W(110) (clean surface), reaction WCl5 → WCl5* (between the inhibitors) at a full inhibitor layer of butanethiol (bound by BuSH → C4H9* + S* + ½ H2; 2.7 per nm²), surface cell area 1.48 nm², p = 10 Pa | transition-state theory on rev-vdW-DF2//r2SCAN+rVV10 (remark: not checked against measurements; from a constrained structure, not a true saddle; the adsorbed precursor is ionized, so this holds only at about one per cell; the inhibitors move aside, over an unknown barrier; the top may be a constrained point on the way into the layer; with estimated vibrations) | log10 of the rate constant from the adsorbed state in s⁻¹ at 400 °C 9.4
dissociative electron attachment to gas-phase GeBr2I yielding GeBrI⁻ + Br | CCSD(T)//ωB97X-D3(BJ) (remark: not checked against measurements) | 0 K thermochemical threshold energy -0.25 eV
single Cs adatom on a free-standing pristine 1T-HfS2 monolayer | RPBE on r2SCAN+rVV10 geometries (remark: the same calculation in r2SCAN+rVV10 missed its lab check) | binding strength at the deepest site, measured from the isolated atom (positive if bound) 2.47 eV
amorphous ternary oxide containing indium and zinc in a mole ratio of 2 to 1, O atom (of a hydroxyl; neighbours Zn at 2.00 Å (which has 4 O), In at 2.18 Å (6 O), In at 2.26 Å (6 O); H at 1.011 Å; 1.01 Å from the defect) at interstitial H (charge +1; as a hydroxyl; nearest metals Zn at 2.3 Å, In at 2.6 Å, In at 2.7 Å, In at 2.8 Å and In at 2.8 Å) | r2SCAN ΔSCF (remark: a learned potential made the glass; without the cell's charged background, about 0.2 eV higher per unit of positive charge) | O 1s core-level binding energy shift relative to the O average in the defect-free film 1.28 eV
O-vacancy defect near the interface of an amorphous Al2O3 film on amorphous In3GaZn2O8, 4.2 Å deep in the a-In3GaZn2O8 layer measured from interface 2, bonded to 3 In | hybrid DFT (HSE06) (remark: one site in one model; shallow levels aren't counted; the defect moves or rebonds away from this site; a lower structure may be missing) | stable charge state across the a-In3GaZn2O8 band gap 2 e
octafluorocyclobutane adsorbed on bare monoclinic HfO2(-111), adsorbed without dissociation, 0.76/nm² | r2SCAN+rVV10 | distortion energy of the surface on adsorption 0.03 eV | distortion energy of the adsorbate, E_dist,ads 0.04 eV | adsorbate-surface interaction energy E_int at the adsorbed geometry -0.75 eV | adsorption energy contribution from nonlocal vdW correlation -0.39 eV
gas-phase reaction RuO4 + HOSiH2OSiH2OH → RuO3(OSiH2OSiH2OH)(OH), second reactant: a molecular model of a pair of neighbouring silanols; surface modeled: silica | PW6B95-D3(BJ)//ωB97X-D3(BJ) (ωB97X-V for some structures) (remark: not checked against measurements; the new group bends back onto the metal, which a surface may not allow; a species has a lower, rearranged form) | heat of reaction ΔH at 298 K 80.3 kJ/mol
gaseous Hf(iPr)(OMe)3, name: isopropyltrimethoxohafnium | binary-encounter-Bethe (BEB) theory on Hartree-Fock orbitals with an ωB97M-V threshold (remark: not checked against measurements; Hartree-Fock's electronic state may differ from DFT's) | peak total electron-impact ionisation cross-section 25.1 Å² | energy of the electron-impact ionisation cross-section maximum 80 eV